First-principles data

[HSE06+SOC] LiNa₂K₃TeO₆ (Cc, #9), holes (remark: The holes are so heavy that they may hop rather than move in bands, which the calculation assumes): Seebeck coefficient (1e+18 cm⁻³ doping, 900 K) = 844 uV/K, Seebeck coefficient (1e+19 cm⁻³ doping, 900 K) = 646 uV/K, Seebeck coefficient (1e+20 cm⁻³ doping, 900 K) = 448 uV/K, Seebeck coefficient (1e+21 cm⁻³ doping, 900 K) = 249 uV/K
[HSE06+SOC] ordered Hg₀.₅Cd₀.₅Te (Cm, #8), electrons as charge carriers: Seebeck coefficient (1e+18 cm⁻³ doping, 900 K) = -233 uV/K, Seebeck coefficient (1e+19 cm⁻³ doping, 900 K) = -122 uV/K
[HSE06+SOC] ScAgCaF₆ (P4₂nm, #102), electrons as charge carriers: Seebeck coefficient (1e+18 cm⁻³ doping, 900 K) = -584 uV/K, Seebeck coefficient (1e+19 cm⁻³ doping, 900 K) = -387 uV/K, Seebeck coefficient (1e+20 cm⁻³ doping, 900 K) = -198 uV/K, Seebeck coefficient (1e+21 cm⁻³ doping, 900 K) = -57 uV/K
[HSE06+SOC] T2-MgAl2C2 (P-3m1), electrons: Seebeck coefficient (1e+18 cm⁻³ doping, 900 K) = -671 uV/K, Seebeck coefficient (1e+19 cm⁻³ doping, 900 K) = -473 uV/K, Seebeck coefficient (1e+20 cm⁻³ doping, 900 K) = -279 uV/K, Seebeck coefficient (1e+21 cm⁻³ doping, 900 K) = -112 uV/K
[r²SCAN+SOC] CuAg₂PS₄ (I4̄, #82), electrons as charge carriers: Seebeck coefficient (1e+18 cm⁻³ doping, 900 K) = -484 uV/K, Seebeck coefficient (1e+19 cm⁻³ doping, 900 K) = -293 uV/K, Seebeck coefficient (1e+20 cm⁻³ doping, 900 K) = -155 uV/K, Seebeck coefficient (1e+21 cm⁻³ doping, 900 K) = -114 uV/K
[r²SCAN+SOC] rubidium phosphinate (Pnma, #62), holes (remark: The holes are so heavy that they may hop rather than move in bands, which the calculation assumes): Seebeck coefficient (1e+18 cm⁻³ doping, 900 K) = 822 uV/K, Seebeck coefficient (1e+19 cm⁻³ doping, 900 K) = 624 uV/K, Seebeck coefficient (1e+20 cm⁻³ doping, 900 K) = 425 uV/K, Seebeck coefficient (1e+21 cm⁻³ doping, 900 K) = 223 uV/K
[HSE06+SOC] cotunnite hafnium dioxide, holes: Seebeck coefficient (1e+18 cm⁻³ doping, 900 K) = 822 uV/K, Seebeck coefficient (1e+19 cm⁻³ doping, 900 K) = 624 uV/K, Seebeck coefficient (1e+20 cm⁻³ doping, 900 K) = 426 uV/K, Seebeck coefficient (1e+21 cm⁻³ doping, 900 K) = 236 uV/K
[r²SCAN+SOC] NbCu₃SeS₃ (R3m, #160), holes: Seebeck coefficient (1e+18 cm⁻³ doping, 900 K) = 748 uV/K, Seebeck coefficient (1e+19 cm⁻³ doping, 900 K) = 550 uV/K, Seebeck coefficient (1e+20 cm⁻³ doping, 900 K) = 354 uV/K, Seebeck coefficient (1e+21 cm⁻³ doping, 900 K) = 172 uV/K
[r²SCAN+SOC] Sn₃BaTe₄ (Cmmm, #65), holes (remark: The undoped crystal's own electrons and holes change the coefficient by 10 μV/K or more up to 10¹⁸ per cm³ at 600 K and up to 10¹⁹ at 900 K, and the second set's often at heavier doping and lower temperature too. Those values, of which some even have their sign reversed, hang on the gap, and on giving electrons and holes the same relaxation time. r2SCAN usually makes a gap too narrow. HSE06 gives these bands a gap of 0.41 eV): Seebeck coefficient (1e+18 cm⁻³ doping, 900 K) = -3 uV/K, Seebeck coefficient (1e+19 cm⁻³ doping, 900 K) = 259 uV/K, Seebeck coefficient (1e+20 cm⁻³ doping, 900 K) = 242 uV/K, Seebeck coefficient (1e+21 cm⁻³ doping, 900 K) = 117 uV/K
[r²SCAN+SOC] RhYTeO₆ (P3̄1c, #163), electrons as charge carriers: Seebeck coefficient (1e+18 cm⁻³ doping, 900 K) = -848 uV/K, Seebeck coefficient (1e+19 cm⁻³ doping, 900 K) = -650 uV/K, Seebeck coefficient (1e+20 cm⁻³ doping, 900 K) = -451 uV/K, Seebeck coefficient (1e+21 cm⁻³ doping, 900 K) = -252 uV/K
[r²SCAN+SOC] AlGeP (P3m1, #156), holes (remark: The undoped crystal's own electrons and holes change the coefficient by 10 μV/K or more up to 10¹⁸ per cm³ at 900 K, and the second set's often at heavier doping and lower temperature too. Those values hang on the gap, and on giving electrons and holes the same relaxation time. r2SCAN usually makes a gap too narrow. HSE06 gives these bands a gap of 1.20 eV): Seebeck coefficient (1e+18 cm⁻³ doping, 900 K) = 444 uV/K, Seebeck coefficient (1e+19 cm⁻³ doping, 900 K) = 387 uV/K, Seebeck coefficient (1e+20 cm⁻³ doping, 900 K) = 209 uV/K, Seebeck coefficient (1e+21 cm⁻³ doping, 900 K) = 62 uV/K
[r²SCAN+SOC] Bi3AsTe3 (P21/m), electrons (remark: The undoped crystal's own electrons and holes change the coefficient by 10 μV/K or more up to 10²⁰ per cm³ at 300 K, up to 10²⁰ at 600 K and up to 10²⁰ at 900 K, and the second set's often at heavier doping and lower temperature too. Those values hang on the overlap, and on giving electrons and holes the same relaxation time. r2SCAN can close a real gap. HSE06 gives these bands no gap): Seebeck coefficient (1e+18 cm⁻³ doping, 900 K) = -106 uV/K, Seebeck coefficient (1e+19 cm⁻³ doping, 900 K) = -107 uV/K, Seebeck coefficient (1e+20 cm⁻³ doping, 900 K) = -116 uV/K, Seebeck coefficient (1e+21 cm⁻³ doping, 900 K) = -97 uV/K
[HSE06+SOC] Ba₂GeSe₂S₂ (P2₁/m, #11), electrons as charge carriers: Seebeck coefficient (1e+18 cm⁻³ doping, 900 K) = -630 uV/K, Seebeck coefficient (1e+19 cm⁻³ doping, 900 K) = -433 uV/K, Seebeck coefficient (1e+20 cm⁻³ doping, 900 K) = -245 uV/K, Seebeck coefficient (1e+21 cm⁻³ doping, 900 K) = -97 uV/K
[r²SCAN+SOC] AlAgTeS (I2₁2₁2₁, #24), electrons as charge carriers: Seebeck coefficient (1e+18 cm⁻³ doping, 900 K) = -454 uV/K, Seebeck coefficient (1e+19 cm⁻³ doping, 900 K) = -261 uV/K, Seebeck coefficient (1e+20 cm⁻³ doping, 900 K) = -104 uV/K
[r²SCAN+SOC] Ba5B4O10F2 (C2/c), electrons: Seebeck coefficient (1e+18 cm⁻³ doping, 900 K) = -676 uV/K, Seebeck coefficient (1e+19 cm⁻³ doping, 900 K) = -477 uV/K, Seebeck coefficient (1e+20 cm⁻³ doping, 900 K) = -280 uV/K, Seebeck coefficient (1e+21 cm⁻³ doping, 900 K) = -89 uV/K
[HSE06+SOC] AlInZn₃O₆ (R3m, #160), holes: Seebeck coefficient (1e+18 cm⁻³ doping, 900 K) = 752 uV/K, Seebeck coefficient (1e+19 cm⁻³ doping, 900 K) = 554 uV/K, Seebeck coefficient (1e+20 cm⁻³ doping, 900 K) = 357 uV/K, Seebeck coefficient (1e+21 cm⁻³ doping, 900 K) = 174 uV/K
[r²SCAN+SOC] MgCd2O3 (P-3m1), holes (remark: The undoped crystal's own electrons and holes change the coefficient by 10 μV/K or more up to 10¹⁸ per cm³ at 900 K, and the second set's often at heavier doping and lower temperature too. Those values hang on the gap, and on giving electrons and holes the same relaxation time. r2SCAN usually makes a gap too narrow. HSE06 gives these bands a gap of 2.08 eV): Seebeck coefficient (1e+18 cm⁻³ doping, 900 K) = 826 uV/K, Seebeck coefficient (1e+19 cm⁻³ doping, 900 K) = 689 uV/K, Seebeck coefficient (1e+20 cm⁻³ doping, 900 K) = 491 uV/K, Seebeck coefficient (1e+21 cm⁻³ doping, 900 K) = 293 uV/K
[HSE06+SOC] BaAg2S2 (P-3m1), holes: Seebeck coefficient (1e+18 cm⁻³ doping, 900 K) = 762 uV/K, Seebeck coefficient (1e+19 cm⁻³ doping, 900 K) = 564 uV/K, Seebeck coefficient (1e+20 cm⁻³ doping, 900 K) = 368 uV/K, Seebeck coefficient (1e+21 cm⁻³ doping, 900 K) = 188 uV/K
[HSE06+SOC] CdUO4 (Cmmm), electrons: Seebeck coefficient (1e+18 cm⁻³ doping, 900 K) = -858 uV/K, Seebeck coefficient (1e+19 cm⁻³ doping, 900 K) = -660 uV/K, Seebeck coefficient (1e+20 cm⁻³ doping, 900 K) = -461 uV/K, Seebeck coefficient (1e+21 cm⁻³ doping, 900 K) = -260 uV/K
[HSE06+SOC] ordered Ga₀.₈Al₀.₂Sb (R3m, #160), electrons as charge carriers: Seebeck coefficient (1e+18 cm⁻³ doping, 900 K) = -519 uV/K, Seebeck coefficient (1e+19 cm⁻³ doping, 900 K) = -352 uV/K, Seebeck coefficient (1e+20 cm⁻³ doping, 900 K) = -193 uV/K
[r²SCAN+SOC] CdMg₂O₃ (Cc, #9), electrons as charge carriers: Seebeck coefficient (1e+18 cm⁻³ doping, 900 K) = -492 uV/K, Seebeck coefficient (1e+19 cm⁻³ doping, 900 K) = -297 uV/K, Seebeck coefficient (1e+20 cm⁻³ doping, 900 K) = -125 uV/K
[r²SCAN+SOC] silver metaantimonate (Fd3̄m, #227), electrons as charge carriers (remark: The undoped crystal's own electrons and holes change the coefficient by 10 μV/K or more up to 10¹⁸ per cm³ at 900 K, and the second set's often at heavier doping and lower temperature too. Those values hang on the gap, and on giving electrons and holes the same relaxation time. r2SCAN usually makes a gap too narrow. HSE06 gives these bands a gap of 2.00 eV): Seebeck coefficient (1e+18 cm⁻³ doping, 900 K) = -396 uV/K, Seebeck coefficient (1e+19 cm⁻³ doping, 900 K) = -268 uV/K, Seebeck coefficient (1e+20 cm⁻³ doping, 900 K) = -104 uV/K
[r²SCAN+SOC] Cs2KRhF6 (Fm-3m), holes (remark: The holes are so heavy that they may hop rather than move in bands, which the calculation assumes): Seebeck coefficient (1e+18 cm⁻³ doping, 900 K) = 882 uV/K, Seebeck coefficient (1e+19 cm⁻³ doping, 900 K) = 684 uV/K, Seebeck coefficient (1e+20 cm⁻³ doping, 900 K) = 485 uV/K, Seebeck coefficient (1e+21 cm⁻³ doping, 900 K) = 288 uV/K
[r²SCAN+SOC] dilead silicate (P1̄, #2), holes: Seebeck coefficient (1e+18 cm⁻³ doping, 900 K) = 706 uV/K, Seebeck coefficient (1e+19 cm⁻³ doping, 900 K) = 507 uV/K, Seebeck coefficient (1e+20 cm⁻³ doping, 900 K) = 310 uV/K, Seebeck coefficient (1e+21 cm⁻³ doping, 900 K) = 115 uV/K
[r²SCAN+SOC] Ta₇BiO₁₉ (P6̄c2, #188), electrons as charge carriers (remark: The electrons are so heavy that they may hop rather than move in bands, which the calculation assumes): Seebeck coefficient (1e+18 cm⁻³ doping, 900 K) = -759 uV/K, Seebeck coefficient (1e+19 cm⁻³ doping, 900 K) = -561 uV/K, Seebeck coefficient (1e+20 cm⁻³ doping, 900 K) = -364 uV/K, Seebeck coefficient (1e+21 cm⁻³ doping, 900 K) = -177 uV/K
[r²SCAN+SOC] Mg₃SeS₂ (Cc, #9), electrons as charge carriers: Seebeck coefficient (1e+18 cm⁻³ doping, 900 K) = -498 uV/K, Seebeck coefficient (1e+19 cm⁻³ doping, 900 K) = -307 uV/K, Seebeck coefficient (1e+20 cm⁻³ doping, 900 K) = -169 uV/K
[r²SCAN+SOC] Ba₂NCl (R3̄m, #166), electrons as charge carriers (remark: The undoped crystal's own electrons and holes change the coefficient by 10 μV/K or more up to 10¹⁸ per cm³ at 900 K, and the second set's often at heavier doping and lower temperature too. Those values hang on the gap, and on giving electrons and holes the same relaxation time. r2SCAN usually makes a gap too narrow. HSE06 gives these bands a gap of 1.88 eV): Seebeck coefficient (1e+18 cm⁻³ doping, 900 K) = -650 uV/K, Seebeck coefficient (1e+19 cm⁻³ doping, 900 K) = -476 uV/K, Seebeck coefficient (1e+20 cm⁻³ doping, 900 K) = -281 uV/K, Seebeck coefficient (1e+21 cm⁻³ doping, 900 K) = -111 uV/K
[r²SCAN+SOC] Ba(ClO4)2·3H2O (P63/m), holes (remark: The holes are so heavy that they may hop rather than move in bands, which the calculation assumes): Seebeck coefficient (1e+18 cm⁻³ doping, 900 K) = 856 uV/K, Seebeck coefficient (1e+19 cm⁻³ doping, 900 K) = 658 uV/K, Seebeck coefficient (1e+20 cm⁻³ doping, 900 K) = 459 uV/K, Seebeck coefficient (1e+21 cm⁻³ doping, 900 K) = 260 uV/K
[HSE06+SOC] SrCrO4 (P21/c), electrons (remark: The electrons are so heavy that they may hop rather than move in bands, which the calculation assumes): Seebeck coefficient (1e+18 cm⁻³ doping, 900 K) = -878 uV/K, Seebeck coefficient (1e+19 cm⁻³ doping, 900 K) = -680 uV/K, Seebeck coefficient (1e+20 cm⁻³ doping, 900 K) = -482 uV/K, Seebeck coefficient (1e+21 cm⁻³ doping, 900 K) = -282 uV/K
[r²SCAN+SOC] CaAs (P6̄2m, #189), electrons as charge carriers (remark: The undoped crystal's own electrons and holes change the coefficient by 10 μV/K or more up to 10¹⁹ per cm³ at 300 K, up to 10²⁰ at 600 K and up to 10²⁰ at 900 K, and the second set's often at heavier doping and lower temperature too. Those values hang on the gap, and on giving electrons and holes the same relaxation time. r2SCAN can close a real gap. HSE06 gives these bands a gap of 0.27 eV): Seebeck coefficient (1e+18 cm⁻³ doping, 900 K) = -143 uV/K, Seebeck coefficient (1e+19 cm⁻³ doping, 900 K) = -151 uV/K, Seebeck coefficient (1e+20 cm⁻³ doping, 900 K) = -186 uV/K, Seebeck coefficient (1e+21 cm⁻³ doping, 900 K) = -101 uV/K
[r²SCAN+SOC] HfMg₂O₄ (C2/m, #12), holes: Seebeck coefficient (1e+18 cm⁻³ doping, 900 K) = 782 uV/K, Seebeck coefficient (1e+19 cm⁻³ doping, 900 K) = 584 uV/K, Seebeck coefficient (1e+20 cm⁻³ doping, 900 K) = 389 uV/K, Seebeck coefficient (1e+21 cm⁻³ doping, 900 K) = 217 uV/K
[r²SCAN+SOC] WO₈P₂ (C2/m, #12), holes (remark: The holes are so heavy that they may hop rather than move in bands, which the calculation assumes): Seebeck coefficient (1e+18 cm⁻³ doping, 900 K) = 779 uV/K, Seebeck coefficient (1e+19 cm⁻³ doping, 900 K) = 581 uV/K, Seebeck coefficient (1e+20 cm⁻³ doping, 900 K) = 382 uV/K, Seebeck coefficient (1e+21 cm⁻³ doping, 900 K) = 177 uV/K